First-principles data

At the HSE06 level, an O vacancy near the interface of amorphous Al2O3 on β-Ga2O3(-201) (0.7 Å into the amorphous Al2O3 from interface 2, at a site bonded to 2 Al + 2 Ga) (remark: one site in one model; a metastable level; this method missed its lab check) shows a (+1/0) trap energy level above the β-Ga2O3 valence band (E_T − E_V) of 3.69 eV, a transition level below conduction band of β-Ga2O3 (+1/0) of 0.50 eV, a (+1/0) charge transition level above the a-Al2O3 VBM of 2.98 eV and a conduction band minimum of amorphous Al2O3 minus the (+1/0) charge transition level of 2.46 eV.
According to PBEsol, tetragonal WSi2(110)/TiN(111) CSL heterointerface (Ti-terminated TiN) with interstitial C (one solute atom per 0.71 nm², matched at 4:9 surface cells, rotated by 0.2°, TiN strained by 1.2% and 0.4%) (remark: the same calculation in r2SCAN missed its lab check; an idealized interface, with no sites tried inside the TiN; the conductor would break within itself first) has a solute-induced change in the work of separation per solute atom in the Rice-Wang model, solute on the TiN side after fracture (negative = embrittling) of -0.77 eV.
At the r²SCAN+rVV10 level, a surface O atom (bonded to Si, and to Si of the adsorbate; level with the adsorbate-free surface's top heavy atom) beside the adsorbed product of the step O-H* + SiMe3(NEt2) → O-SiMe2(NEt2)* + CH4 on α-cristobalite SiO2(101) surface with 4.9 single silanol groups per nm² (coverage 0.61 per nm²) (remark: the product may have lower forms) shows an internuclear distance of the oxygen-silicon bond of 1.60 Å and an interatomic distance of the O-Si bond (substrate to adsorbate) of 1.64 Å.
At the rev-vdW-DF2//r²SCAN+rVV10 level, the reaction [C4H10O3P]H* + Hf(NMe2)4 → [C4H10O3P]Hf(NMe2)3* + HNMe2 (Hf(NMe2)4 = tetrakis(dimethylamido)hafnium) at a full inhibitor layer of butylphosphonic acid (bound by BuPO3H2 + OH* → PC4H10O3* + H2O; 4.5 per nm²), less one molecule per cell, on hydroxylated monoclinic ZrO2(-111), with 4.5 bridging OH per nm² (1.33 nm² cell) (remark: not checked against measurements; the reference layer relaxed to a lower form; the top may be a constrained point on the way into the layer) shows an E_TS − E(separated reactants) of -0.61 eV.
According to CCSD(T)//ωB97X-D3(BJ), the gas-phase dissociative ionization e⁻ + C2HF3 → CF2=CH⁺ + F + 2 e⁻ (parent molecule: trifluoroethylene) (remark: a ground state's spin is unsure) has a 0 K thermochemical threshold energy of 15.43 eV.
At the PBE0-D3(BJ)//ωB97X-D3(BJ) level, gaseous AlCl2(dmp) (name: dichloro(3-dimethylaminopropyl)aluminium) (remark: not checked against measurements) shows a vertical IP of 9.21 eV and an IE_ad of 8.21 eV.
At the LAK on r²SCAN geometries level, an O atom (bonded to 2 In and 2 Zn; 3.71 Å from the defect) at interstitial H (charge -1; as a hydroxyl; nearest metals In at 2.2 Å, Zn at 2.4 Å, Zn at 2.5 Å, In at 2.5 Å and In at 2.9 Å) in amorphous InGaZnO_x (In/Ga/Zn molar ratio 5/1/6) (remark: such values missed their lab check; a learned potential made the glass; metals trap two of the electrons, and in HSE06 such forms are almost never as stable as charge +1; includes a lasting rearrangement of the glass) shows a ¹⁷O quadrupolar coupling constant C_Q of 2.37 MHz.
At the PBEsol ΔSCF on r²SCAN+rVV10 geometries level, a surface Ni atom (bonded to 6 Al and 4 Ni, and to Al of the adsorbate; 0.2 Å below the adsorbate-free surface's top heavy atom) beside intact adsorbed AlMe2(OiPr) on clean NiAl(110) (coverage 1.08 per nm²) (remark: its lab check passed, but had no case like this) shows a Ni 2p3/2 core-electron binding energy (CEBE) from E_F on a scale anchored to one measured line of 852.86 eV and a Ni 2p3/2 CLS relative to the substrate component of -0.01 eV.
According to r²SCAN on r²SCAN+rVV10 geometries, one NO molecule in a-Si4O5N2 (at one cell's bottleneck, in a ring of 7 Si, 2 N and 5 O atoms, centred 1.81 Å from the nearest atom of the undisturbed glass, closest contact N to O 2.17 Å) (remark: not checked against measurements; a learned potential made the glass; the search can miss sites where the gas takes an electron or reacts) has a percolation barrier for permeation through the glass, measured from the free gas of 2.34 eV and an energy barrier for diffusion along the easiest path through the glass (highest point minus lowest-energy site) of 2.38 eV.
At the r²SCAN+rVV10 level, a free-standing (112) film of 4 cation layers cut from tetragonal (P42/nmc) Hf0.5Zr0.5O2 (indexed on a 3.6 × 3.6 × 5.2 Å cell, Hf and Zr in alternate planes, bare) (remark: not checked against measurements; the film left that phase as it relaxed, and what it became depends on the search) shows a distance between cation planes 1 and 2, counting inward from the surface (average of top and bottom faces) of 1.163 Å and a distance between cation planes 2 and 3, counting inward from the surface (average of top and bottom faces) of 2.570 Å.
According to B3LYP-D4/C-PCM, Si–Si bond scission by OH⁻ in water for the silicon model cluster SiH(SiH3)(OH)–SiH3 (3 further explicit waters, etchant at 1 mol/L, associative path) (remark: this method missed its lab check) has a ΔG(lower → upper point) at T = 25 °C using the barrier-determining pair from ωB97M-V of 66.7 kJ mol⁻¹.
At the ωB97M-V/SMD//B3LYP-D4 level, the aqueous cleavage of the Si-N bond of Si(NHSiH3)2(OH)-NHSiH3 (a cluster model of silicon nitride) by NH2OH (by its O) (3 further explicit waters, etchant at 1 mol/L, associative path) (remark: this method missed its lab check) shows a Gibbs free energy change from the isolated reactants to transition state 3 (silicon–nitrogen bond scission) at 25 °C of 37.4 kJ mol⁻¹ and a ΔG_PC relative to isolated reactants (T = 25 °C) of 1.6 kJ mol⁻¹.
At the r2SCAN level, the asymmetric 73° grain boundary (-1 0 4)/(2 0 1) in D022 Al3Ti shows an excess volume per unit area of 0.23 Å, a nearest-neighbour Al–Al spacing (minimum) of 2.50 Å, a minimum Al-Ti internuclear distance of 2.62 Å and a nearest-neighbour Ti–Ti spacing (minimum) of 3.35 Å.
According to RPBE on r²SCAN+rVV10 geometries, a shorted capacitor of tetragonal (P4mm) PbTiO3 (001) between RuO2-ended SrRuO3(001) electrodes (17 cation planes thick, ending in PbO, at -2% biaxial strain, cubic perovskite SrRuO3 strained to fit the film, abrupt single-domain model) (remark: the same calculation in r2SCAN+rVV10 missed its lab check; sensitive to spin; carriers spilled into the film in r2SCAN+rVV10, so barriers and fields reflect a pinned band edge, not the interface; includes any change in the interface's bonding) has an n-type SBH difference between polarization states (away from minus toward the electrode) of 1.61 eV.
According to r2SCAN, interstitial F in amorphous In-Ga oxide (In:Ga = 3:1) (charge -1, as a fluoride ion, with F bonded to In at 2.05 Å, In at 2.18 Å) (remark: a learned potential made the glass) has a harmonic frequency of the defect's highest localized mode with the host clamped of 437 cm-1 and an AIM charge q(F) of that atom of -0.77 e.
According to ωB97M-V/SMD//B3LYP-D4 with 12 explicit outer waters, the aqueous equilibrium [Si(C6H4O2)(OH)3]⁻ + C6H6O2 ⇌ [Si(C6H4O2)2(OH)]⁻ + 2 H2O (ligand, in any protonation state: catecholate) (remark: not checked against measurements, and ωB97M-V/SMD's mean absolute error on binding constants is 1.8 log units) has a log10(K_eq) at T = 25 °C of 2.9 and a standard Gibbs free energy of reaction at 25 °C of -16.5 kJ mol⁻¹.
At the r²SCAN+rVV10 level, a substrate-free cubic CeO2 film (Fm-3m fluorite phase, (110) orientation, 8 cation layers) (with 1 H2O taken up on each face per 42 Å² cell) (remark: not checked against measurements; sensitive to the arrangement of H) shows a cation interlayer relaxation Δd_7,8 vs. bulk (counted from the higher-E_vac surface) of -5.7 %.
According to r²SCAN+rVV10, R-stacked bilayer WSe2 sliding from the AbA BcB to the AbA CaC configuration (at +2% biaxial strain, sites lettered from the bottom, anions in capitals) (remark: not checked against measurements) has a maximum lateral force per unit area during interlayer sliding of 416 MPa, a 2D elastic stiffness constant C11 of the monolayer of 114.7 N/m and a 2D elastic stiffness constant C12 of the monolayer of 23.4 N/m.
At the rev-vdW-DF2 level, the reaction CH2NH* → CH2N* + H* on Si-terminated CoSi2(111) (remark: not checked against measurements) shows a Δ_rE for separately adsorbed species of 0.15 eV.
According to ωB97M-V//ωB97X-D3(BJ), the gas-phase ion-pair formation e⁻ + InCl2(dmae) → InCl2⁻ + dmae⁺ (rearranged) + e⁻ (dmae: 2-dimethylaminoethoxo) (remark: not checked against measurements) has a 0 K thermochemical threshold energy of 5.56 eV.
According to transition-state theory on r²SCAN+rVV10, the reaction MoO2Cl2 → MoOCl2* + O* at a full inhibitor layer of ethanol (bound by EtOH → C2H5O* + ½ H2; 5.9 per nm²) on bare Mo(110) (1.54 nm² cell, gas at 10 Pa) (remark: not checked against measurements; from a constrained structure, not a true saddle; the adsorbed precursor is ionized, so this holds only at about one per cell; the inhibitors move aside, over an unknown barrier; the rate leaves out the wait in a deeper state, so may be far too fast; the top may be a constrained point on the way into the layer; with estimated vibrations) has a log10 of net reaction events per site per second at 250 °C, disregarding competing reactions of 4.2, a log10 of net reaction events per site per second at 400 °C, disregarding competing reactions of 4.1 and a log10 of net reaction events per site per second at 550 °C, disregarding competing reactions of 3.9.
At the r²SCAN+rVV10//rev-vdW-DF2 level, the reaction CHNH2* → CHNH* + H* on Si-terminated TiSi(210) (axes b < c < a) (remark: not checked against measurements) shows a Δ_rE for separately adsorbed species of 0.32 eV.
According to ωB97M-V//ωB97X-D3(BJ), the gas-phase ion-pair formation e⁻ + TeH(NMe2) → TeH⁻ + NMe2⁺ + e⁻ (remark: not checked against measurements; a ground state's spin is unsure; the ion is taken intact, though it has a lower isomer) has a 0 K thermochemical threshold energy of 8.46 eV.
According to scalar-relativistic MP2, an isolated pair of neutral Be and V atoms (lowest electronic state found, head-on collision, by centre-of-mass energy) (remark: not checked against measurements) has a distance of closest approach r_0 at E = 1 eV of 1.721 Å, a distance of closest approach r_0 at E = 3 eV of 1.477 Å, a distance of closest approach r_0 at E = 30 eV of 0.901 Å, a distance of closest approach r_0 at E = 100 eV of 0.672 Å, a distance of closest approach r_0 at E = 300 eV of 0.4604 Å and a distance of closest approach r_0 at E = 1000 eV of 0.285 Å.
According to r²SCAN+rVV10, lone tin atom on a free-standing one-layer 1T-SnS2 membrane with two S vacancies, one in each face and as near each other as possible (where it lands) has a net Bader charge of Sn of 0.90 e, a site-projected moment of Sn (Hirshfeld scheme) of 0.00 Bohr magnetons, a net spin moment of 0 Bohr magnetons, a r_min(Sn–S) of 2.58 Å and a d_min(Sn-Sn) of 2.98 Å.
At the HSE06 on r²SCAN geometries level, an O atom (bonded to 1 In and 3 Zn; 3.18 Å from the defect) at an O vacancy (charge 0; the missing O was bonded to 3 In; nearest metals In at 1.7 Å, In at 2.0 Å, In at 2.6 Å, Zn at 3.3 Å and In at 3.6 Å) in amorphous InGaZnO_x (In/Ga/Zn molar ratio 3/1/1) (remark: such values missed their lab check; a learned potential made the glass) shows a ¹⁷O quadrupolar coupling constant C_Q of -3.58 MHz.
According to harmonic transition-state theory on rev-vdW-DF2, the reaction Al(CH3)3* → Al(CH3)2* + CH3* on Al-terminated RuAl(100) precovered with 1.9 tmm per nm² (1.07 nm² cell, tmm: trimethylenemethane) (remark: this method missed its lab check on clean surfaces' barriers; may be too fast, as any rise to the separated fragments isn't counted) has a log10 k_fwd (s⁻¹) at 200 °C of 1.2, a log10 k_fwd (s⁻¹) at 300 °C of 3.3, a log10 k_fwd (s⁻¹) at 400 °C of 4.7 and a log10(reaction probability per collision from the gas) at 300 °C, site blocking by the layer ignored of -3.4.
At the ωB97M-V without VV10//ωB97X-D3(BJ) level, gaseous Si(O)H2 (name: dihydridooxosilicon) (remark: not checked against measurements) shows a mean static electronic polarisability of 4.44 Å³.
According to r2SCAN, interstitial Cu in amorphous Ru37Ta37N26 (relaxed from the largest voids, mean over sites) (remark: a learned potential made the glass) has an atoms-in-molecules (AIM) charge on Cu at the saddle of the easiest diffusion jump of 0.10 e, an atomic volume of Cu from Bader analysis, saddle point of the easiest hop of 11.9 Å³, a magnetic moment on Cu at the transition state for the lowest-energy-barrier hop of 0.0 Bohr magnetons and a nearest-neighbour distance of Cu at the saddle point of the lowest-barrier hop of 1.93 Å.
According to harmonic transition-state theory on optB88-vdW//rev-vdW-DF2, the reaction AlH2* → AlH* + H* on Pt(111) (remark: the same calculation in rev-vdW-DF2 missed its lab check on barriers) has a log10 of the backward rate constant in site⁻¹ s⁻¹ at 300 °C and unit coverages of 8.1.
According to RPBE//r²SCAN+rVV10, the etch step (*Ge)3GeH + CF2(g) → (*Ge)2GeH-CF2-*Ge (CF2 inserting into the Ge-Ge back bond) on Ge(111) surface with each topmost Ge atom bonded to one H atom (1.25 nm² cell) (remark: r2SCAN+rVV10 missed its lab check on barriers) has an E(TS) − E(adsorbed reactants) of 0.84 eV, a relative TS energy (separated reactants = 0) of 0.95 eV, an E_a,rev of 1.02 eV and an effective barrier (largest energy rise from an earlier to a later state along the pathway) of 0.95 eV.
At the r²SCAN+rVV10 level, AlMe3 adsorbed on the bare aluminum (111) surface (coverage 0.91 per nm², intact) shows an E_def(surface) of 0.00 eV, a deformation energy of the adsorbate of 0.41 eV, an adsorbate-slab interaction energy, excluding deformation energies of -1.09 eV and a non-local van der Waals contribution to the adsorption energy of -0.33 eV.